MS1 predicts that In2Al2NP3 (space group Pmm2) has a calculated band-gap energy of 0.5 eV.
SCAN gives Rb2TeO2F4 (space group I4/m) ([100] axis strained uniaxially by -2.25%) a calculated band-gap energy of 3.9 eV.
r2SCAN+D3(BJ) gives NbPt4Se8Te2 (space group P3m1) a mean atomic volume of 22 Å³/atom.
GW (G₀W₀@PBEsol) predicts that ScGe2BiTe5 (space group P3m1) (under biaxial strain of -2% in the (0001) plane) has a calculated minimum direct band gap of 0.911 eV.